Computed values

| Crystal | Space group | Case | Functional | Remark | Harmonic average of the effective mass of holes over crystal directions [m0] |
|---|---|---|---|---|---|
| Li8PbO6 | R-3, No. 148 | +1.6% uniaxial deformation along [0001] | DFT (PBEsol) | doubtful | 1.511 |